First-principles data

bare W(110), reaction MoCl5 → MoCl4* + Cl* at a full inhibitor layer of benzenethiol (bound by PhSH → C6H5* + S* + ½ H2; 2.0 per nm²), less one molecule per cell,, 1.48 nm² cell by rev-vdW-DF2//r2SCAN+rVV10 (remark: not checked against measurements; from a constrained structure, not a true saddle) -> transition-state energy relative to the separated reactants -5.23 eV, change in transition-state energy due to the inhibitor (inhibited − uninhibited, most favorable site on each) 0.90 eV
diamond cubic Si (No. 227), H_i–Pt_Si center, net spin 1 μB at charge 0 and 0 μB at charge -1 by DFT-HSE06 (remark: the spin is unsure) -> ΔQ (0/-1) 2.95 amu^½ Å, maximum displacement of any atom between the q = 0 and q = -1 geometries 0.27 Å
anti-CdI2-type Ti2O by PBEsol + Boltzmann transport with electron-phonon scattering (remark: the same calculation in r2SCAN missed its lab check) -> phonon-limited electrical resistivity along a at 295 K 32.7 μΩ·cm, electrical resistivity due to phonon scattering at 295 K, current along c 13.8 μΩ·cm, phonon-limited ρ (295 K, from direction-averaged σ) 22.5 μΩ·cm, electron mean free path λ at 295 K, from the ρλ product and the phonon-limited resistivity 6.93 nm
gaseous PtHCl3(CO)2 by ωB97X-D3(BJ) -> electric dipole magnitude 4.56 D
gas-phase ligand exchange Ir(EtCp)(chd) + AlH3 → IrH(chd) + AlH2(EtCp), chd: 1,3-cyclohexadiene by r2SCAN-D4//ωB97X-D3(BJ) (remark: not checked against measurements) -> H(TS) − ΣH(isolated starting reactants) at 298 K for step 1 of 2 on the singlet path 21.2 kJ/mol
a-InGaZnO4, O atom (bonded to 1 In and 2 Ga; 3.06 Å from the defect) at an O vacancy (charge +2; the missing O was bonded to 3 In and 1 Zn; nearest metals In at 2.1 Å, Zn at 2.2 Å, In at 2.4 Å, In at 2.9 Å and Ga at 3.0 Å) by DFT-r2SCAN (remark: such values missed their lab check; a learned potential made the glass) -> C_Q(¹⁷O) 5.59 MHz, η (EFG) 0.13
Ru(0001)-p(2×2)-O (θ = 1/4, hcp sites), N atom (bonded to 3 H, and to Ru of the surface) of intact adsorbed NH3, coverage 0.99 per nm² by PBEsol ΔSCF on r2SCAN+rVV10 geometries (remark: not checked against measurements) -> N 1s chemical shift from nitrogen bonded to 3 H in the free NH3 molecule, vacuum-referenced by adding the adsorbate-free surface's work function -0.16 eV
aqueous equilibrium [B(OH)4]⁻ + C2H2O4 ⇌ [B(C2O4)(OH)2]⁻ + 2 H2O, ligand, in any protonation state: oxalate by ωB97M-V/SMD//B3LYP-D4 with 12 explicit outer waters plus a DLPNO-CCSD(T) correction found without them (remark: not checked against measurements, and ωB97M-V/SMD's mean absolute error on binding constants is 1.8 log units) -> logarithmic equilibrium constant log K at 25 °C 8.7
a free-standing (110) film of 5 cation layers cut from α-PbO2-type (Pbcn) TiO2, indexed on a 4.5 × 5.5 × 4.9 Å cell, bare by r2SCAN+rVV10 (remark: this method missed its lab check) -> expansion (+) or contraction (−) of the 1–2 cation layer spacing relative to bulk (numbering starts at the outermost layer, both faces averaged) -0.8 %, expansion (+) or contraction (−) of the 2–3 cation layer spacing relative to bulk (numbering starts at the outermost layer, both faces averaged) -0.9 %
WB4 (No. 194) by rev-vdW-DF2 -> minimum B-B distance 1.724 Å, nearest B–W separation 2.242 Å, minimum W-W distance 2.951 Å
gaseous Si(NMe2)2(OH), name: bis(dimethylamido)(hydroxo)silicon by ωB97M-V without VV10//ωB97X-D3(BJ) -> permanent dipole moment (PDM) 0.81 D
adsorbed Rh(CO)4 on Rh(111) with preadsorbed O at 4.0 atoms/nm², 1.01 nm² cell by rev-vdW-DF2 (remark: a ligand is bound by another atom than usual; the layer rearranges into a higher form than its reference, and a lower one may exist; the search may have missed a lower arrangement of the layer) -> minimum Rh-Rh bond length between adsorbate and surface 2.68 Å, minimum adsorbate–surface C–Rh distance 1.99 Å, d(Rh–O) in the adsorbate 2.31 Å, longest intra-adsorbate C-O bond length 1.22 Å, longest intra-adsorbate Rh-C bond length 2.04 Å
β-Si3N4 (0001) with surface densities of 6.0 nm⁻² for NH2 and 6.0 nm⁻² for NH, N atom (in C2H11AlHfN3; bonded to H, Al and Hf; donating an H bond to N) of the adsorbed product of the step Hf-N-H* + AlMe3 → Hf-N-AlMe2* + CH4 (earlier: HfCl4 binds at N-H and loses Cl as HCl, then NH3 replaces the grafted group's Cl with NH2, releasing HCl (three times)), coverage 0.67 per nm² by r2SCAN ΔSCF on r2SCAN+rVV10 geometries (remark: not checked against measurements; the product may have lower forms) -> shift in N 1s core ionisation energy relative to nitrogen attached to 3 H in NH3 gas -6.16 eV, N 1s initial-state shift vs. N bound to 3 H in NH3(g) -2.76 eV, N 1s BE shift due to final-state effects, referenced to N with 3 bonded H neighbors in NH3 vapor -3.40 eV
pseudomorphic Au overlayer on V(100) by DFT-PBEsol (remark: the same calculation in r2SCAN+rVV10 missed its lab check on wetting) -> film growth energy per atom for ML 1 with unstrained bulk metal as the reference (negative sign = wetting) -0.97 eV, per-atom energy of added monolayer 2 with the unstrained bulk metal as zero -0.08 eV, per-atom energy of added monolayer 3 with the unstrained bulk metal as zero 0.06 eV, surface energy change Δγ at 1 ML, with the film metal referenced to its bulk -1.77 J m-2, per-atom atomization energy of the first adsorbed monolayer, to free atoms and the bare substrate 4.70 eV, burial energy per atom of the first monolayer, below the substrate's top layer 1.35 eV
amorphous In-Ga-Zn oxide (In:Ga:Zn = 2:1:2), H atom (neighbours Zn at 1.69 Å (which has 3 O), In at 1.95 Å (4 O); nearest O at 2.68 and 2.75 Å) at an O vacancy holding one H (charge +1; as H on metal; the missing O was bonded to 3 In and 1 Zn; nearest metals Zn at 1.8 Å, In at 2.2 Å, In at 2.4 Å, In at 2.6 Å and In at 3.2 Å) by DFT-r2SCAN (remark: such values missed their lab check, which had only other elements; a learned potential made the glass) -> C_Q (e²qQ/h) of ²H -0.038 MHz, η (EFG) 0.87
amorphous In-Ga-Zn oxide (In:Ga:Zn = 2:2:1), O atom (bonded to 1 In and 2 Ga; 2.55 Å from the defect) at interstitial H (charge -1; as H on metal; nearest metals Ga at 1.8 Å, Zn at 1.9 Å, In at 2.0 Å, Ga at 3.3 Å and Zn at 3.7 Å) by HSE06 on r2SCAN geometries (remark: such values missed their lab check; a learned potential made the glass; usually not the lowest form at this charge) -> C_Q(¹⁷O) 3.86 MHz